Calculated properties

When Pb_Ga (4-fold site) in Y₂Pt₄Ga₃Si [#21] (1 in every 9 substituted) is calculated with HSE06 hybrid DFT, the substitution energy is 2.36 eV. When Se_S in TiCu₃S₄ [#215] (1 in every 16 substituted) is calculated with DFT-LDA (remark: doubtful: it includes the strain energy of another functional's geometry), the substitution energy is 0.45 eV. We ran r2SCAN meta-GGA on Ni_Al in cubic aluminium nitride [#216] (1 in every 27 substituted) and found that its substitution energy is 4.92 eV. We ran DFT (PBEsol) on W_Pd in CsCl-type PdAl (1 in every 16 substituted) (remark: doubtful) and found that its substitution energy is 2.33 eV. We ran r²SCAN+D3(BJ) on Te_Se in ordered ZrS₁.₅Se₀.₅ [#12] (1 in every 6 substituted) and found that its substitution energy is 0.90 eV. When Li_Sn in α-elemental tin [#227] (1 in every 32 substituted) is calculated with r2SCAN meta-GGA (remark: doubtful), the substitution energy is 1.30 eV. When Sr substituting for La in fergusonite LaNbO4 [C2/c] (1 in 4) is calculated with PET-OMat-S+D3(BJ) (machine-learned potential), the substitution energy is 3.71 eV. When Sb substituting for Ni in Ni2In3 [P-3m1] (1 in 12) is calculated with DFT (PBEsol) (remark: doubtful), the substitution energy is 2.33 eV. We ran OFR2 on Ga_Zn in ordered Hf₀.₅Zr₀.₅Zn₂ [#216] (1 in every 16 substituted) (remark: doubtful: it includes the strain energy of another functional's geometry) and found that its substitution energy is -0.54 eV. When As_Se in MgAl₂Se₄ [#121] (1 in every 20 substituted) is calculated with HSE06 hybrid DFT, the substitution energy is 2.03 eV. When Al_In (site 1 of 2) in CsInBr₃ [#148] (1 in every 6 substituted) is calculated with r²SCAN+D3(BJ)-ATM, the substitution energy is -0.74 eV. When Ta_Sn in zinc tin antimonide [#122] (1 in every 8 substituted) is calculated with AM05 (remark: doubtful: it includes the strain energy of another functional's geometry), the substitution energy is 2.56 eV. When Ce_Ca in orthorhombic calcium titanium trioxide (1 in every 8 substituted) is calculated with HSE06 hybrid DFT (remark: doubtful: it includes the strain energy of another functional's geometry), the substitution energy is -1.34 eV. When Sn_Mg in MgMn₂Rh₃ [#123] (1 in every 4 substituted) is calculated with MACE-MPA-0 (machine-learned potential), the substitution energy is -0.47 eV. We ran vdW-DF2 on Pb substituting for Cu in KCuS [Pnma] (1 in 8) (remark: doubtful: it includes the strain energy of another functional's geometry) and found that its substitution energy is 1.39 eV. We ran DFT (PBEsol) on Ba substituting for Hf (15-fold site) in Hf5Si3 [P-31m] (1 in 30) and found that its substitution energy is 3.60 eV. When Se_Te in Ag₂CdSnTe₄ [#121] (1 in every 16 substituted) is calculated with DFT (PBEsol), the substitution energy is -0.21 eV. We ran r2SCAN meta-GGA on Gd_Ti in half-Heusler TiPtGe (1 in every 8 substituted) and found that its substitution energy is 0.76 eV. We ran MACE-MPA-0+D3(BJ) (machine-learned potential) on As_Ge in cubic antiperovskite Ca₃GeO [#221] (1 in every 8 substituted) and found that its substitution energy is -0.73 eV. When Nb_Hf (site 3 of 3) in ordered Hf₀.₇₅Ti₀.₂₅O₂ [#6] (1 in every 12 substituted) is calculated with DFT (PBEsol) (remark: doubtful: two programs disagree under PBEsol), the substitution energy is 2.74 eV. When S substituting for Se in Y6Te3Se2 [C2/m] (1 in 6) is calculated with HSE06 hybrid DFT, the substitution energy is -0.37 eV. When Cd_Ti in CaTi₂O₄ [#63] (1 in every 12 substituted) is calculated with DFT (PBEsol), the substitution energy is 4.32 eV. When Si_In (site 1 of 3) in In₅Sn₃ [#123] (1 in every 20 substituted) is calculated with PET-MAD-S 1.6 (machine-learned potential), the substitution energy is 1.27 eV. We ran DFT-LDA on Ga_Al in Ti₆Al₂N [#164] (1 in every 6 substituted) (remark: doubtful: it includes the strain energy of another functional's geometry) and found that its substitution energy is -0.31 eV. When As_Mg (4-fold site) in Mg₃Nb₆O₁₁ [#164] (1 in every 6 substituted) is calculated with optB88-vdW (remark: doubtful: it includes the strain energy of another functional's geometry), the substitution energy is 5.95 eV. We ran HSE06 hybrid DFT on Nb_Y in M'-type yttrium orthotantalate (1 in every 4 substituted) (remark: doubtful: it includes the strain energy of another functional's geometry) and found that its substitution energy is 5.17 eV. When Al substituting for Ni (8-fold site) in Hf2IrNi3Si4 [P-4m2] (1 in 12) is calculated with r2SCAN meta-GGA, the substitution energy is 0.74 eV. We ran HSE06 hybrid DFT on Pt substituting for Rh in CuRhSiS4 [Imma] (1 in 4) (remark: doubtful: it includes the strain energy of another functional's geometry) and found that its substitution energy is 1.94 eV. When C_N (site 5 of 6) in Hf₃Zr₂TaN₆ [#156] (1 in every 24 substituted) is calculated with r2SCAN meta-GGA, the substitution energy is 1.08 eV. When In_Al (4-fold site) in CaPtAl₄ [#11] (1 in every 16 substituted) is calculated with BLYP (remark: doubtful: it includes the strain energy of another functional's geometry), the substitution energy is 1.00 eV. When Pb_Sb in Hf₂GeSb [#160] (1 in every 13 substituted) is calculated with r²SCAN+SOC (remark: doubtful: it includes the strain energy of another functional's geometry), the substitution energy is 1.48 eV. When As_Se (site 1 of 5) in HfSSe [#1] (1 in every 10 substituted) is calculated with DFT-LDA (remark: doubtful: it includes the strain energy of another functional's geometry), the substitution energy is 2.00 eV.